Relaxed structures from a DFT study of Si on C's site near the interface of nitrided SiO2 on 4H-SiC(11-20)

They can include metastable forms and reference structures, such as a clean host or a free molecule. Learned potentials proposed many of the starting structures, and made any amorphous part.

A periodic cell (C67H4N12O60Si108), relaxed in r2SCAN:
251
Lattice="10.6618 0 0 0 10.0772 0 0.2082 1.0451 27.3764" pbc="T T T"
Si 2.616 0.138 0.538
C 2.716 2.075 0.475
Si 4.738 5.381 0.476
Si 0.925 2.877 0.61
Si 8.045 0.416 0.722
Si 9.84 5.395 0.653
Si 6.247 7.861 0.695
C 6.345 9.706 0.686
Si 6.298 2.853 0.77
N 0.737 4.642 0.788
N 6.305 4.62 0.82
N 4.664 7.123 0.799
Si 0.882 7.857 0.753
N 0.98 9.615 0.827
N 7.887 2.161 0.905
N 9.959 7.144 0.891
C 0.049 2.135 2.132
Si 3.572 4.625 2.131
C 3.62 9.652 2.106
Si 0.079 0.245 2.171
Si 5.412 0.229 2.195
C 5.4 2.092 2.235
Si 3.583 2.47 2.156
Si 8.917 2.79 2.187
C 8.908 4.679 2.15
Si 1.555 5.342 2.176
Si 7.153 5.295 2.202
C 1.819 7.201 2.205
C 7.194 7.186 2.163
Si 3.649 7.729 2.167
Si 8.966 7.808 2.196
C 8.968 9.71 2.163
Si 2.711 0.182 3.727
Si 8.078 0.26 3.743
C 2.683 2.062 3.747
Si 0.918 2.752 3.723
Si 6.309 7.817 3.75
C 0.926 9.688 3.747
C 6.301 9.693 3.741
C 8.072 2.159 3.761
Si 6.275 2.764 3.767
C 0.864 4.65 3.781
C 6.329 4.663 3.791
Si 9.775 5.287 3.765
C 4.531 7.228 3.778
C 9.815 7.188 3.763
Si 0.937 7.809 3.759
Si 4.589 5.349 3.923
Si 0.06 0.248 5.293
Si 5.396 0.242 5.279
C 0.051 2.139 5.285
C 5.383 2.138 5.294
Si 3.601 2.75 5.277
Si 8.94 2.766 5.306
C 8.933 4.653 5.318
Si 1.818 5.284 5.291
Si 7.181 5.284 5.326
C 1.839 7.18 5.287
C 7.174 7.179 5.294
Si 3.62 7.811 5.304
Si 8.946 7.808 5.302
C 3.615 9.686 5.282
C 8.945 9.696 5.29
C 3.599 4.646 5.352
C 2.718 2.139 6.83
C 8.046 2.14 6.842
Si 0.942 2.763 6.826
Si 6.268 2.765 6.836
C 0.944 4.652 6.838
C 6.267 4.653 6.85
Si 9.834 5.285 6.841
C 4.5 7.174 6.842
C 9.837 7.18 6.835
Si 0.951 7.801 6.83
Si 6.277 7.802 6.828
C 0.947 9.69 6.835
C 6.275 9.691 6.823
Si 2.721 10.324 6.826
Si 8.053 10.324 6.83
Si 4.487 5.277 6.875
C 5.379 2.14 8.368
C 10.714 2.137 8.369
Si 3.603 2.762 8.38
Si 8.936 2.761 8.381
C 3.603 4.649 8.401
C 8.938 4.651 8.378
Si 1.829 5.281 8.377
Si 7.163 5.285 8.379
C 1.838 7.176 8.364
C 7.17 7.178 8.362
Si 3.613 7.803 8.378
Si 8.947 7.801 8.369
C 3.609 9.693 8.371
C 8.944 9.69 8.37
Si 5.386 10.323 8.36
Si 10.72 10.321 8.38
C 2.71 2.136 9.926
C 8.042 2.138 9.922
Si 0.931 2.756 9.915
Si 6.265 2.766 9.904
C 0.936 4.646 9.912
C 6.272 4.654 9.916
Si 4.498 5.284 9.923
Si 9.822 5.277 9.917
C 4.509 7.181 9.917
C 9.839 7.173 9.902
Si 0.955 7.797 9.902
Si 6.286 7.804 9.898
C 0.946 9.687 9.931
C 6.278 9.691 9.891
Si 2.722 10.319 9.92
Si 8.056 10.321 9.91
C 5.381 2.15 11.435
Si 1.832 5.269 11.443
C 1.849 7.176 11.426
C 7.178 7.185 11.428
Si 8.965 7.802 11.438
Si 5.398 10.325 11.423
C 10.703 2.131 11.452
Si 8.919 2.748 11.475
Si 3.591 2.767 11.469
C 8.923 4.643 11.461
C 3.618 4.659 11.456
Si 7.151 5.288 11.453
Si 3.63 7.802 11.46
C 3.611 9.698 11.466
C 8.94 9.693 11.452
Si 10.717 10.311 11.484
Si 0.89 2.723 13.022
Si 6.25 2.773 12.992
C 0.93 4.627 12.99
C 6.265 4.663 13.031
Si 4.48 5.291 13.015
Si 9.843 5.285 12.972
C 4.553 7.174 13.026
C 9.888 7.172 12.97
Si 0.995 7.79 12.983
Si 6.318 7.799 12.987
C 6.292 9.694 12.961
Si 2.704 10.338 13.015
Si 8.069 10.3 13.02
C 2.665 2.146 13.051
C 8.018 2.127 13.053
C 0.95 9.678 13.084
N 2.013 7.107 14.25
N 10.574 2.004 14.336
N 5.223 2.144 14.268
N 3.491 4.627 14.329
N 7.322 7.139 14.288
Si 1.881 5.372 14.424
Si 8.935 7.818 14.449
N 9.008 9.58 14.357
Si 5.345 10.457 14.379
Si 8.99 2.765 14.55
Si 3.641 2.874 14.481
Si 7.24 5.38 14.478
Si 3.589 7.823 14.489
C 3.648 9.688 14.493
C 8.997 4.669 14.558
Si 10.598 10.328 14.567
H 3.139 10.044 15.398
O 6.348 10.114 15.587
O 0.917 5.157 15.742
H 8.411 2.271 15.818
O 6.461 4.926 15.822
O 9.641 7.111 15.761
Si 9.977 5.5 15.927
O 4.187 7.316 15.913
O 3.143 2.515 16.007
O 0.448 9.879 16.076
O 4.152 4.677 17.14
Si 5.736 5.042 17.242
Si 6.396 10.011 17.168
Si 3.332 3.315 17.423
O 9.534 5.048 17.418
Si 4.638 7.589 17.438
O 5.142 9.111 17.633
O 7.782 9.335 17.58
Si 0.531 9.963 17.708
O 6.41 1.406 17.782
O 5.838 6.558 17.782
O 0.374 1.439 18.096
O 1.893 3.572 18.084
O 6.403 3.991 18.265
O 1.955 9.435 18.264
O 4.215 2.496 18.519
O 3.418 7.328 18.464
O 10.085 9.134 18.569
Si 5.824 2.555 18.725
Si 0.932 2.643 18.999
Si 9.87 5.007 18.997
Si 8.53 9.27 19.003
O 0.43 6.028 19.326
Si 2.737 8.503 19.339
O 10.315 3.519 19.447
O 7.891 8.004 19.773
O 8.614 5.471 19.917
O 8.262 10.57 19.943
O 3.937 9.312 20.053
O 1.803 2.106 20.245
O 6.3 2.311 20.233
O 1.777 7.904 20.5
Si 0.655 6.778 20.749
Si 8.427 6.855 20.761
Si 7.204 1.183 20.965
O 9.892 7.391 21.235
Si 4.553 9.769 21.469
O 6.142 10.125 21.459
Si 2.333 1.8 21.723
O 3.742 1.031 21.837
O 1.036 5.707 21.91
O 7.44 6.635 22.01
O 8.058 1.938 22.12
O 1.163 0.926 22.437
O 4.275 8.573 22.52
O 2.606 3.145 22.585
O 9.704 4.075 22.64
O 7.008 4.209 22.886
Si 8.327 3.264 23.021
Si 0.192 5.123 23.169
Si 6.809 5.78 23.247
O 5.271 6.286 23.498
Si 4.894 7.852 23.82
O 10.161 6.311 23.987
Si 0.993 10.812 24.034
O 6.326 8.526 24.085
Si 2.32 3.35 24.165
O 1.234 4.528 24.248
O 10.101 10.722 24.396
O 1.852 9.54 24.498
O 8.555 2.792 24.563
O 7.636 5.974 24.632
O 1.633 2.022 24.781
O 8.859 8.25 24.942
O 3.64 3.647 25.031
O 7.54 10.523 25.001
Si 9.042 6.65 25.076
O 3.937 8.154 25.104
Si 8.876 1.334 25.177
Si 7.419 8.932 25.171
Si 2.797 9.124 25.74
Si 4.096 3.977 26.545
O 4.28 5.627 26.567
O 9.403 6.147 26.568
O 6.984 8.389 26.627
O 3.366 10.436 26.569
O 9.175 1.314 26.759
O 5.63 3.441 26.826
H 0.387 3.571 26.765
O 1.831 8.349 26.784
H 6 11.103 27.183

A periodic cell (C67H4N12O60Si108, charge +1, net moment 1 μB), relaxed in r2SCAN:
251
Lattice="10.6618 0 0 0 10.0772 0 0.2082 1.0451 27.3764" pbc="T T T"
O 3.778 4.541 0.064
Si 2.595 0.072 0.568
C 2.65 1.984 0.55
Si 0.865 2.83 0.622
Si 9.818 5.372 0.631
Si 8.036 0.423 0.73
Si 0.858 7.829 0.737
C 6.331 9.724 0.693
Si 6.263 2.848 0.796
N 0.711 4.603 0.756
N 4.696 7.071 0.818
Si 6.267 7.897 0.756
N 0.955 9.58 0.827
N 7.849 2.166 0.907
N 6.259 4.614 0.873
N 9.94 7.119 0.882
Si 3.597 4.581 1.891
C 10.676 2.111 2.138
C 8.903 4.668 2.138
Si 1.561 5.312 2.122
C 3.614 9.615 2.112
Si 0.062 0.221 2.173
Si 5.395 0.214 2.211
C 5.373 2.073 2.244
Si 3.55 2.428 2.201
Si 8.892 2.781 2.194
Si 7.162 5.297 2.22
C 1.816 7.171 2.177
C 7.204 7.184 2.183
Si 3.645 7.696 2.161
Si 8.972 7.796 2.199
C 8.953 9.696 2.16
Si 2.702 0.151 3.733
Si 8.072 0.243 3.747
Si 0.904 2.73 3.72
C 0.893 4.628 3.737
Si 9.789 5.274 3.744
Si 0.94 7.788 3.748
C 0.92 9.667 3.738
C 6.294 9.679 3.741
C 2.664 2.04 3.76
C 8.059 2.142 3.758
Si 6.27 2.744 3.774
C 6.332 4.645 3.771
Si 4.609 5.335 3.797
C 4.532 7.201 3.753
C 9.822 7.172 3.753
Si 6.308 7.806 3.76
C 3.604 4.628 5.24
Si 0.057 0.23 5.291
Si 5.392 0.225 5.284
C 0.045 2.123 5.274
C 5.377 2.121 5.288
Si 3.599 2.731 5.27
Si 8.936 2.75 5.303
C 8.943 4.638 5.291
Si 1.824 5.269 5.258
Si 7.186 5.271 5.314
C 1.841 7.162 5.267
C 7.177 7.163 5.286
Si 3.62 7.787 5.292
Si 8.95 7.793 5.298
C 3.615 9.663 5.272
C 8.943 9.68 5.282
C 2.719 2.126 6.815
C 8.045 2.126 6.831
Si 0.942 2.749 6.818
Si 6.269 2.748 6.832
C 0.953 4.638 6.806
C 6.272 4.637 6.824
Si 4.496 5.263 6.819
Si 9.84 5.271 6.826
C 4.503 7.157 6.819
C 9.84 7.165 6.821
Si 0.953 7.787 6.82
Si 6.28 7.788 6.824
C 0.948 9.676 6.824
C 6.276 9.676 6.815
Si 2.721 10.307 6.822
Si 8.053 10.309 6.829
C 3.608 4.636 8.35
C 1.841 7.163 8.347
C 7.173 7.165 8.348
C 5.38 2.126 8.355
C 10.716 2.125 8.354
Si 3.605 2.748 8.367
Si 8.939 2.749 8.373
C 8.943 4.638 8.356
Si 1.833 5.268 8.354
Si 7.166 5.272 8.365
Si 3.615 7.788 8.366
Si 8.949 7.788 8.362
C 3.611 9.678 8.357
C 8.946 9.677 8.359
Si 5.388 10.31 8.357
Si 10.722 10.308 8.375
C 2.714 2.126 9.909
C 8.045 2.127 9.909
Si 0.935 2.745 9.904
Si 6.268 2.753 9.895
C 0.942 4.634 9.888
C 6.276 4.642 9.894
Si 4.502 5.272 9.894
Si 9.827 5.266 9.902
C 4.512 7.169 9.9
C 9.842 7.161 9.888
Si 0.958 7.786 9.892
Si 6.289 7.792 9.89
C 0.949 9.675 9.921
C 6.281 9.679 9.88
Si 2.725 10.307 9.913
Si 8.058 10.31 9.905
C 5.384 2.139 11.421
C 10.707 2.121 11.437
C 3.622 4.649 11.427
C 8.927 4.632 11.441
Si 1.837 5.26 11.426
Si 7.154 5.278 11.438
C 1.852 7.167 11.411
C 7.18 7.174 11.415
Si 8.967 7.792 11.428
C 8.943 9.683 11.442
Si 5.401 10.315 11.416
Si 8.923 2.738 11.464
Si 3.595 2.757 11.456
Si 3.633 7.791 11.451
C 3.614 9.687 11.454
Si 10.72 10.301 11.479
C 2.669 2.137 13.034
C 8.022 2.119 13.039
Si 0.894 2.715 13.009
Si 6.254 2.763 12.981
C 0.935 4.619 12.969
C 6.269 4.653 13.011
Si 4.485 5.283 12.995
Si 9.848 5.277 12.954
C 4.555 7.166 13.017
C 9.891 7.164 12.955
Si 0.998 7.782 12.974
Si 6.322 7.79 12.978
C 6.296 9.685 12.952
Si 2.707 10.33 13.007
Si 8.073 10.291 13.014
C 0.953 9.671 13.08
N 2.017 7.099 14.236
N 10.578 2.001 14.32
N 5.226 2.134 14.255
N 3.495 4.619 14.305
N 7.326 7.13 14.274
Si 1.885 5.364 14.407
Si 8.939 7.811 14.439
N 9.014 9.573 14.35
Si 5.347 10.447 14.372
Si 8.995 2.761 14.536
Si 3.645 2.867 14.466
C 9.002 4.662 14.536
Si 7.247 5.37 14.461
Si 3.591 7.815 14.487
C 3.65 9.68 14.482
Si 10.601 10.328 14.571
H 3.142 10.038 15.388
O 6.343 10.094 15.581
O 0.92 5.144 15.722
O 9.65 7.103 15.745
H 8.415 2.266 15.804
O 6.473 4.901 15.8
Si 9.981 5.491 15.907
O 4.173 7.32 15.922
O 3.137 2.518 15.99
O 0.44 9.921 16.096
O 4.167 4.676 17.115
Si 5.752 5.031 17.222
Si 6.4 10.002 17.162
Si 3.334 3.324 17.402
O 9.525 5.033 17.392
Si 4.656 7.576 17.442
O 5.154 9.1 17.648
O 7.793 9.337 17.571
O 5.869 6.549 17.749
Si 0.556 9.958 17.729
O 6.411 1.4 17.769
O 1.901 3.601 18.068
O 0.484 1.414 18.207
O 1.966 9.353 18.239
O 6.407 3.982 18.255
O 4.21 2.493 18.495
O 3.473 7.294 18.507
O 10.091 9.144 18.579
Si 5.818 2.548 18.706
Si 0.98 2.691 19.038
Si 9.855 5.001 18.97
Si 8.534 9.276 18.996
O 0.412 6.029 19.298
Si 2.745 8.465 19.347
O 10.316 3.523 19.434
O 7.889 8.012 19.77
O 8.595 5.469 19.887
O 8.26 10.574 19.94
O 3.9 9.325 20.079
O 6.278 2.296 20.222
O 1.874 2.314 20.334
O 1.782 7.866 20.509
Si 0.642 6.755 20.729
Si 8.416 6.846 20.737
Si 7.185 1.171 20.949
O 9.882 7.365 21.232
O 6.139 10.101 21.449
Si 4.542 9.795 21.472
O 3.786 1.089 21.843
Si 2.432 1.948 21.785
O 1.004 5.659 21.884
O 7.423 6.622 21.992
O 8.007 1.921 22.133
O 1.227 1.124 22.509
O 9.594 4.105 22.587
O 4.252 8.629 22.561
O 2.805 3.241 22.713
O 6.927 4.198 22.899
Si 8.255 3.261 23.009
Si 10.771 5.107 23.117
Si 6.781 5.78 23.223
O 5.253 6.31 23.492
Si 4.874 7.867 23.827
O 10.136 6.318 23.956
Si 1.083 10.92 24.088
Si 2.334 3.458 24.241
O 1.072 4.435 24.217
O 6.287 8.551 24.165
O 1.884 9.586 24.486
O 10.191 10.837 24.463
O 8.52 2.813 24.558
O 7.61 5.982 24.614
O 1.829 2.057 24.883
O 8.856 8.245 24.957
O 7.588 10.524 25.021
Si 9.026 6.639 25.052
O 3.891 8.085 25.123
Si 8.899 1.378 25.188
O 3.483 4.057 25.229
Si 7.431 8.942 25.195
Si 2.774 9.103 25.736
O 9.367 6.128 26.551
O 3.372 10.374 26.61
O 7.013 8.4 26.685
O 9.173 1.355 26.777
H 0.37 3.511 26.758
O 5.541 3.563 26.836
Si 3.954 3.95 26.756
O 1.782 8.325 26.753
H 5.978 11.09 27.183
Si 5.359 6.655 27.297

A periodic cell (C67H4N12O60Si108, charge +1, net moment 1 μB), relaxed in r2SCAN:
251
Lattice="10.6618 0 0 0 10.0772 0 0.2082 1.0451 27.3764" pbc="T T T"
Si 2.611 0.128 0.53
C 2.703 2.064 0.48
Si 4.754 5.429 0.458
Si 0.91 2.868 0.599
Si 9.829 5.399 0.629
Si 8.046 0.418 0.711
Si 0.876 7.867 0.73
Si 6.251 7.866 0.694
C 6.339 9.708 0.68
Si 6.278 2.83 0.772
N 0.732 4.643 0.764
N 4.647 7.12 0.82
N 0.975 9.618 0.818
N 7.872 2.168 0.896
N 6.242 4.617 0.865
N 9.958 7.145 0.88
C 0.042 2.139 2.123
C 8.905 4.682 2.132
Si 1.548 5.369 2.119
C 3.618 9.657 2.105
Si 0.076 0.247 2.164
Si 5.414 0.222 2.197
C 5.395 2.086 2.236
Si 3.578 2.437 2.151
Si 8.91 2.791 2.18
Si 3.572 4.598 2.194
Si 7.159 5.309 2.222
C 1.816 7.211 2.19
C 7.194 7.191 2.159
Si 3.636 7.747 2.184
Si 8.97 7.815 2.187
C 8.965 9.714 2.155
Si 2.711 0.182 3.732
Si 8.084 0.263 3.741
C 2.683 2.066 3.746
Si 0.919 2.748 3.714
C 0.903 4.651 3.748
Si 9.787 5.297 3.744
C 0.927 9.693 3.738
C 6.306 9.699 3.738
C 8.074 2.163 3.753
Si 6.28 2.761 3.772
C 6.344 4.665 3.795
C 4.537 7.237 3.776
C 9.819 7.193 3.752
Si 0.938 7.816 3.757
Si 6.318 7.829 3.753
Si 4.631 5.376 3.946
Si 5.401 0.246 5.283
Si 0.065 0.252 5.292
C 0.058 2.145 5.274
C 5.388 2.142 5.29
Si 3.609 2.75 5.28
Si 8.948 2.768 5.302
C 3.607 4.649 5.338
C 8.958 4.656 5.301
Si 1.83 5.295 5.284
Si 7.204 5.291 5.33
C 1.845 7.187 5.276
C 7.183 7.184 5.287
Si 3.623 7.82 5.311
Si 8.955 7.815 5.301
C 3.62 9.692 5.278
C 8.951 9.701 5.282
C 2.725 2.145 6.824
C 8.055 2.146 6.833
Si 0.95 2.768 6.823
Si 6.278 2.768 6.838
C 0.957 4.658 6.824
C 6.283 4.658 6.842
Si 9.848 5.292 6.839
C 4.509 7.179 6.836
C 9.844 7.185 6.827
Si 0.957 7.809 6.829
Si 6.287 7.809 6.83
C 0.954 9.697 6.828
C 6.283 9.697 6.817
Si 2.727 10.329 6.829
Si 8.061 10.329 6.83
Si 4.505 5.286 6.876
C 5.387 2.146 8.361
C 10.722 2.144 8.359
Si 3.612 2.766 8.38
Si 8.945 2.767 8.379
C 3.613 4.654 8.389
C 8.949 4.656 8.367
Si 1.839 5.288 8.373
Si 7.175 5.291 8.381
C 1.846 7.183 8.356
C 7.178 7.184 8.355
Si 3.62 7.81 8.38
Si 8.955 7.808 8.369
C 3.616 9.698 8.365
C 8.951 9.697 8.363
Si 0.065 10.327 8.38
Si 5.394 10.329 8.362
C 2.718 2.143 9.919
C 8.051 2.144 9.914
Si 0.94 2.762 9.912
Si 6.274 2.772 9.903
C 0.946 4.652 9.902
C 6.282 4.66 9.908
Si 4.508 5.291 9.922
Si 9.832 5.284 9.914
C 4.517 7.187 9.911
C 9.846 7.179 9.895
Si 0.962 7.804 9.901
Si 6.294 7.811 9.898
C 0.953 9.693 9.924
C 6.285 9.698 9.885
Si 2.729 10.325 9.921
Si 8.063 10.328 9.909
C 10.711 2.137 11.445
C 5.389 2.156 11.428
C 3.626 4.664 11.447
Si 1.84 5.276 11.441
C 1.856 7.182 11.419
C 7.185 7.191 11.423
Si 8.972 7.808 11.436
C 8.947 9.7 11.446
Si 5.405 10.332 11.422
Si 3.6 2.772 11.468
Si 8.927 2.754 11.473
C 8.931 4.649 11.453
Si 7.159 5.295 11.452
Si 3.637 7.808 11.46
C 3.618 9.704 11.461
Si 10.724 10.317 11.483
C 8.026 2.134 13.046
C 2.673 2.152 13.043
Si 0.897 2.729 13.019
Si 6.258 2.779 12.99
C 0.937 4.633 12.982
C 6.272 4.669 13.024
Si 4.488 5.298 13.012
Si 9.851 5.291 12.969
C 4.559 7.181 13.021
C 9.894 7.178 12.963
Si 1.001 7.796 12.98
Si 6.325 7.806 12.986
C 6.298 9.7 12.956
Si 2.711 10.345 13.014
Si 8.075 10.307 13.018
C 0.956 9.684 13.078
N 2.02 7.113 14.242
N 10.581 2.01 14.328
N 5.229 2.149 14.261
N 3.497 4.633 14.32
N 7.329 7.145 14.282
Si 1.887 5.378 14.421
Si 8.941 7.825 14.447
N 9.015 9.586 14.35
Si 5.351 10.463 14.377
Si 8.998 2.772 14.547
Si 3.649 2.88 14.478
Si 7.247 5.385 14.477
Si 3.594 7.829 14.489
C 3.654 9.694 14.488
C 9.004 4.675 14.551
Si 10.604 10.334 14.565
H 3.145 10.051 15.394
O 6.353 10.116 15.583
O 0.923 5.161 15.735
H 8.416 2.275 15.812
O 6.465 4.928 15.815
O 9.649 7.117 15.754
Si 9.983 5.506 15.923
O 4.189 7.319 15.91
O 3.146 2.52 16
O 0.451 9.883 16.07
O 4.156 4.68 17.13
Si 5.739 5.045 17.238
Si 6.397 10.013 17.165
Si 3.333 3.32 17.418
O 9.533 5.052 17.41
Si 4.642 7.591 17.436
O 5.142 9.114 17.629
O 7.782 9.335 17.574
Si 0.531 9.963 17.704
O 6.411 1.409 17.777
O 5.843 6.56 17.775
O 0.378 1.438 18.095
O 1.891 3.577 18.073
O 6.406 3.993 18.26
O 1.954 9.429 18.256
O 4.215 2.5 18.514
O 3.424 7.326 18.464
O 10.085 9.134 18.565
Si 5.824 2.558 18.718
Si 0.932 2.65 18.989
Si 9.865 5.007 18.989
Si 8.53 9.271 18.997
O 0.424 6.028 19.321
Si 2.734 8.499 19.333
O 10.311 3.52 19.439
O 7.888 8.006 19.77
O 8.607 5.47 19.91
O 8.26 10.57 19.94
O 3.928 9.316 20.05
O 1.806 2.125 20.241
O 6.296 2.311 20.229
O 1.774 7.903 20.497
Si 0.65 6.779 20.741
Si 8.422 6.854 20.75
Si 7.198 1.181 20.955
O 9.885 7.385 21.237
Si 4.547 9.776 21.46
O 6.136 10.124 21.456
Si 2.336 1.814 21.714
O 3.738 1.039 21.839
O 1.03 5.707 21.907
O 7.433 6.631 22.005
O 8.047 1.93 22.122
O 1.159 0.949 22.436
O 4.261 8.585 22.52
O 2.612 3.156 22.587
O 9.68 4.084 22.632
O 6.989 4.203 22.891
Si 8.312 3.26 23.011
Si 10.835 5.126 23.154
Si 6.798 5.777 23.233
O 5.262 6.288 23.502
Si 4.89 7.857 23.804
O 10.15 6.316 23.983
Si 0.997 10.821 24.026
O 6.321 8.533 24.076
Si 2.302 3.36 24.156
O 1.198 4.519 24.245
O 10.107 10.719 24.405
O 1.858 9.546 24.487
O 8.549 2.789 24.557
O 7.617 5.978 24.628
O 1.648 2.022 24.788
O 3.608 3.698 25.043
O 8.849 8.249 24.967
O 7.537 10.52 25.03
Si 9.026 6.646 25.062
O 3.945 8.146 25.11
Si 8.877 1.335 25.169
Si 7.406 8.929 25.168
Si 2.798 9.122 25.722
Si 4.054 3.961 26.561
O 9.374 6.137 26.563
O 6.937 8.37 26.622
O 3.372 10.426 26.572
H 0.384 3.565 26.748
O 4.171 5.628 26.687
O 9.181 1.328 26.757
O 5.606 3.473 26.82
O 1.831 8.349 26.774
H 5.993 11.099 27.175
